Calculated properties

| Crystal | Case | Method | Remark | BE(C 1s) relative to E_vac of the surface prior to adsorption (single-line experimental calibration) [eV] |
|---|---|---|---|---|
| dried amorphous SiO2, with strained, exposed Si and 1.4 free OH per nm² | C atom (bonded to 3 H and N; one of 8 alike) of intact adsorbed Zr(NMe2)4, coverage 0.69 per nm² | PBEsol ΔSCF on r2SCAN+rVV10 geometries | its lab check passed, but had no case like this; one small patch, and a learned potential made the glass; the surface is metastable, as it has a lower form | 291.64 |
| clean m-HfO₂(-111) | C atom (in C11H10Co2O5; bonded to O and Co; one of 4 alike) of the adsorbed product of the step CCTBA → CO* + C11H10Co2O5* (CCTBA dissociates at its Co-C bond), coverage = 0.76/nm2 | r2SCAN ΔSCF on r2SCAN+rVV10 geometries | its lab check passed, but had no case like this; the product may have lower forms; less sure, as electrons probably drifted into a level that the hole pulls down | 292.60 |